DFT results

With r2SCAN+D3(BJ), we obtain for nitrogen replacing sulfur (site 2 of 3) in Ta3MoS6Se2 (space group Imm2) (site fraction 1/12) a substitution energy E_sub of 1.33 eV.
Calculations on a neutral native lead interstitial in Pb5SnS5Te (space group Cm) (simulation box of 36 atoms) with r2SCAN+rVV10 yield a calculated maximum gap around the Fermi energy of 0.562 eV and a calculated E_LUMO − E_HOMO of 0.153 eV.
With r2SCAN, we obtain for a (110)-oriented surface of Mn5Fe2Ni3 (space group P4/mmm) (6.0-Å-thick slab) a surface energy per unit area of 2.15 J m⁻².
With HSE06, we obtain for bromine replacing selenium in a sheet of PtSSe (site fraction 1/12) (remark: doubtful: a missing or small moment may come from starting with too little spin, or none) a calculated maximum gap around the Fermi energy of 1.982 eV and a calculated E_LUMO − E_HOMO of 0.000 eV.
With r2SCAN+SOC, we obtain for sodium replacing calcium in CaCd2 (space group P6_3/mmc) (site fraction 1/12) (remark: doubtful: it includes the strain energy of another functional's geometry) a substitution energy E_sub of 0.67 eV.
Calculations on a neutral native oxygen interstitial in PbPoMnO6 (space group P312) (27-atom supercell, referenced to the pure elements) with r2SCAN yield a defect formation enthalpy ΔHf of 3.43 eV.
Calculations on cobalt replacing magnesium in spinel magnesium orthosilicate (site fraction 1/16) with optB88-vdW yield a total spin moment per cell of 3 Bohr magnetons and a maximum site-projected spin moment of 2.518 Bohr magnetons.
With DD-RSH-CAM, we obtain for SrO6Br2 (space group Cc) a calculated maximum gap around the Fermi energy of 8.031 eV and a calculated E_LUMO − E_HOMO of 8.031 eV.
With r2SCAN, we obtain for a (100)-oriented surface of SnGe2 (space group C2/m) (6.3 Å layer with hydrogen surface passivation) an electron affinity (EA) of 3.74 eV.
Calculations on a (11-20)-oriented surface of Pt3Ag (space group R-3m) (6.9-Å-thick slab) with HISS yield a vacuum work function of 4.67 eV.
Calculations on nitrogen replacing oxygen in Sc2Ti2Sn2O (space group I4/mmm) (site fraction 1/5) with HISS (remark: doubtful: the cells may differ in a second way, such as a distortion that only some of them made, so their differences needn't come from the stated change) yield a mean density of states in a window of roughly ±0.4 eV centred on EF of 0.453 states/eV per atom.
With r2SCAN, we obtain for CoAu3Ni3 (space group Imm2) a total magnetic moment per atom of 0.53 μB per atom.
Calculations on a neutral native palladium interstitial in Ba6PdAu2Ag (space group R3) (30-atom supercell, referenced to the pure elements) with r2SCAN+SOC (remark: doubtful: it includes the strain energy of another functional's geometry) yield a defect formation enthalpy ΔHf of -0.81 eV.
Calculations on Pt2B (space group P63/mmc) with HSEsol yield a mean density of states in a window of roughly ±0.4 eV centred on EF of 0.388 states/eV per atom.
With HSE06, we obtain for a (010)-oriented surface of Au4Sn2Bi3 (space group C2/m) (6.3-Å-thick slab) a vacuum work function of 4.24 eV.
With r2SCAN, we obtain for MnPd4Pt (space group C2/m) (remark: not the ground state) a total magnetic moment per atom of 0.94 μB per atom.